DFT results

When rhombohedral ScTlTe2 [R-3m, rhombohedral] is calculated with PBE, the computed E_gap is 0.09 eV.

We ran HSE06 on monoclinic Sc2HgF8 [C2/m, monoclinic] and found that its computed E_gap is 5.40 eV.